Simulation summary

HSE06 on r2SCAN+rVV10 geometries run on isolated slab with 6 metal-atom layers built from bulk P21/c Hf0.5Zr0.5O2 in the (001) orientation, Hf and Zr in alternate planes, with 4 H2O taken up on each face per 27 Å² cell (remark: not checked against measurements; some molecules are loosely bound and turn easily; sensitive to the arrangement of H; the k-mesh can miss a band edge) finished: ionisation energy I measured to the upper of the slab's two vacuum levels = 7.58 eV, IP (surface with the lower vacuum level) = 6.12 eV, electron affinity Eea of the termination with the higher vacuum energy = 2.28 eV, electron affinity Eea of the termination with the lower vacuum energy = 0.83 eV, calculated energy gap (counting any surface states) = 5.29 eV
one-shot HSE06 on r2SCAN+rVV10 orbitals and geometries run on slab model of the orthorhombic Pca21 ZrO2 (101) surface (free-standing, 6 cation layers), polar axis c, bare (remark: this method missed its lab check; it may have no barrier to the lower form; only metastable; the k-mesh can miss a band edge) finished: IP (bulk VBM, P⁺ surface) = 6.57 eV, E_vac − E_VBM(bulk) at the negative polar surface = 8.05 eV